DFT results

| crystal | space group | functional | formation energy [eV/atom] |
|---|---|---|---|
| Br₆Cu₂Y | C2/c | r2SCAN+U+rVV10 | -1.16 |
| GaGeI | Cmcm | r2SCAN+rVV10 | -0.28 |
| CoPt₃Te₈ | C2/m | r2SCAN+rVV10 | -0.38 |
| AlGa₈In₂ | P4/mmm | r2SCAN | 0.11 |
| Ir₂Sb₂Sr | P2₁/m | r2SCAN | -0.58 |
| AsCLa₄ | C2/c | r2SCAN | -0.64 |
| Ga₂Pd₉Pt | P4/mmm | r2SCAN | -0.32 |
| CoIr₃ | Imm2 | r2SCAN | 0.00 |
| In₅Y₃ | Cmcm | r2SCAN | -0.62 |
| PtZn₈ | I4/mmm | r2SCAN | -0.16 |
| PSb₂SeY₄ | P2/m | r2SCAN+rVV10 | -1.69 |
| Cl₈Co₂K₃ | P-1 | r2SCAN+U+rVV10 | -1.49 |
| As₃Be₃Gd | R-3 | r2SCAN | -0.64 |
| Y11Sn10 | I4/mmm | r2SCAN | -0.86 |
| ScYZn₃ | C2/m | r2SCAN | -0.35 |
| In₃Pd₁₂W | P4/mmm | r2SCAN | -0.38 |
| CrPd₁₄Ti | P4/mmm | r2SCAN | -0.23 |
| BaCuAs | I41md | r2SCAN+rVV10 | -0.87 |
| Na3OsN2 | P21/c | r2SCAN | -0.16 |
| As₃CSe₃Y₈ | R-3m | r2SCAN+rVV10 | -1.64 |
| O₆PaRhTi | P4₂nm | r2SCAN | -2.80 |
| Al₂CaEu₂Ge₄ | C2/m | r2SCAN | -0.62 |
| Ba₂GaSe₄ | P2₁/m | r2SCAN+rVV10 | -1.65 |
| Au₂BaSi₂ | P4/nmm | r2SCAN | -0.47 |